Computed values

## Ca5Al2Sb6 (Pbam), at T = 600 K
r2SCAN+rVV10 results
frequency ω at which the normalized cumulative κL of 100 nm grains reaches 50%: 47 cm-1
frequency ω at which the normalized cumulative κL of 100 nm grains reaches 90%: 98 cm-1

## K3GeSe3 (C2/m)
r2SCAN and r2SCAN+rVV10 results
highest infrared-active longitudinal optical mode frequency: 298 cm-1

## SrCaF4 (R-3m)
HSE results
optical dielectric constant: 2.11
optical refractive index: 1.45
Δn: 0.002
optical reflectivity at photon energies below Eg: 0.034
optical polarizability: 5.73 Å³ per formula unit

## lanthanum indate (P6_3/mmc), mobile holes (h⁺)
r2SCAN + spin-orbit coupling results
Seebeck coefficient (1e+18 cm⁻³ doping, 300 K): 819 uV/K
Seebeck coefficient (1e+19 cm⁻³ doping, 300 K): 621 uV/K
Seebeck coefficient (1e+20 cm⁻³ doping, 300 K): 423 uV/K
Seebeck coefficient (1e+21 cm⁻³ doping, 300 K): 226 uV/K